Calculated properties

Formula	Space group	System	Method	Surface energy σ [J/m^2]
HfMoCN(11-20) surface	P3m1	5.9 Å thick film	PET-OMat-S (machine-learned potential)	2.40
HfWN2(11-20) surface	P-6m2	7.3 Å thick film	DFT-LDA	2.86